1. one Y atom on free-standing pristine monolayer 1H-TaS2, at the transition state for passing through: rev-vdW-DF2 deformation energy, E_def, of the 2D sheet 6.27 eV
2. single Sn atom on defective monolayer h-BN (divacancy, free-standing), at the highest point of the minimum-energy path through the sheet: r2SCAN+rVV10 deformation energy, E_def, of the 2D sheet 2.71 eV